Calculated properties

amorphous InGaZnO4 quenched at 3 K/ps, O atom (bonded to 1 In, 1 Ga and 1 Zn at 1.85 to 2.19 Å), defect-free, melt-quenched sample 8; r2SCAN (remark: such values missed their lab check; a learned potential made the glass); NQCC C_Q for ¹⁷O 5.49 MHz; quadrupole asymmetry parameter η 0.70
a-InGaZnO (In:Ga:Zn = 1:2:1), O atom (bonded to 2 Ga and 1 Zn at 1.87 to 1.97 Å), defect-free, melt-quenched sample 4; LAK on r2SCAN geometries (remark: such values missed their lab check; a learned potential made the glass); NQCC C_Q for ¹⁷O 5.08 MHz